Simulation summary

1. Al3Cu(110) in P4/mmm, 7.9-Å-thick slab: PBE work function 4.41 eV
2. TaSiC2(11-20) in R3m, 4.8-Å-thick slab: PBEsol work function 4.53 eV
3. HfTe2 in P-3m1, isolated sheet, 1L: PBE+D3(BJ) work function 4.72 eV
4. MgAg2 in C2/m, (110) surface, 5.9 Å film: PBE work function 3.90 eV
5. As4P3Br3, neutral missing As atom (next to 1 As and 4 Br) in a sheet, cell size N_atoms = 30: optB86b-vdW (remark: doubtful) work function 5.82 eV
6. In2Ni3Sb2(010) in Cm, 4.1-Å-thick slab: PBE work function 4.24 eV
7. CeTe, (110)-oriented film, thickness ≈ 8 Å: LDA work function 3.10 eV
8. PdHfSi(010) in Pnma, 7.7-Å-thick slab: AM05 work function 4.07 eV
9. In, (001)-oriented film, thickness ≈ 7 Å: PBE work function 4.11 eV
10. MnO, (001)-oriented film, t ≈ 11 Å, outermost Mn atoms replaced with Mg: PW91 work function 2.12 eV
11. B1 HfN(001), 4.5-Å-thick slab: r2SCAN+SOC work function 2.74 eV; vs experiment: HfN (Fm-3m): work function = 3.7 eV
12. E-phase NiTiSi(100), 9.1-Å-thick slab: PBEsol work function 4.76 eV